Calculated properties

* LaTiP2 (R-3m): r2SCAN formation energy from the elements -1.4 eV atom⁻¹
* Ti6RhSb2 (P-62m): r2SCAN formation energy from the elements -0.5 eV atom⁻¹
* triclinic MnRbS4Th (P-1, #2): r²SCAN+rVV10 formation energy from the elements -1.6 eV atom⁻¹
* rhombohedral MgRh2Sc4Zn (R-3m, #166): r2SCAN formation energy from the elements -0.6 eV atom⁻¹
* orthorhombic Al2Se2SrTe2 (Cccm, #66): r²SCAN+rVV10 formation energy from the elements -1.2 eV atom⁻¹
* triclinic C8H24AsGaSi2 (P-1, #2): r²SCAN+rVV10 formation energy from the elements -0.2 eV atom⁻¹
* monoclinic Ce3P6Pu2Th (C2/m, #12): r2SCAN formation energy from the elements -1.7 eV atom⁻¹
* C28H20Cl6FeN4 (P-1): r²SCAN+rVV10 formation energy from the elements 0.0 eV atom⁻¹
* trigonal Ca2Y (P-3m1, #164): r2SCAN formation energy from the elements 0.1 eV atom⁻¹
* rhombohedral InTi6V (R-3m, #166): r2SCAN formation energy from the elements -0.1 eV atom⁻¹
* tetragonal CuHfZr4 (P4/mmm, #123): r2SCAN formation energy from the elements 0.0 eV atom⁻¹
* CoNi2 (I4/mmm): r2SCAN formation energy from the elements 0.0 eV atom⁻¹
* La2Zn12Al5 (R-3m): r2SCAN formation energy from the elements -0.3 eV atom⁻¹
* triclinic C15H13Cl3EuN3O (P-1, #2): r²SCAN+rVV10 formation energy from the elements -0.3 eV atom⁻¹
* trigonal CNTi4Zn2 (P-3m1, #164): r2SCAN formation energy from the elements -0.9 eV atom⁻¹
* monoclinic Ba3In2Mg4 (C2/m, #12): r2SCAN formation energy from the elements -0.2 eV atom⁻¹
* monoclinic AsFeSe (P2/m, #10): r2SCAN formation energy from the elements -0.2 eV atom⁻¹
* tetragonal PdVZr2 (P4/mmm, #123): r2SCAN formation energy from the elements -0.3 eV atom⁻¹
* triclinic C6H12N4OS (P-1, #2): r²SCAN+rVV10 formation energy from the elements -0.1 eV atom⁻¹
* La4InBiO (Cmcm): r²SCAN+rVV10 formation energy from the elements -1.5 eV atom⁻¹
* monoclinic PaRb2Te4Tl (P2/m, #10): r²SCAN+rVV10 formation energy from the elements -1.0 eV atom⁻¹
* monoclinic C3Cu3Sc2V4 (C2/c, #15): r2SCAN formation energy from the elements -0.4 eV atom⁻¹
* tetragonal Ge2LaRhZn (I-4m2, #119): r2SCAN formation energy from the elements -0.7 eV atom⁻¹
* orthorhombic Ni2RhTa (Amm2, #38): r2SCAN formation energy from the elements -0.4 eV atom⁻¹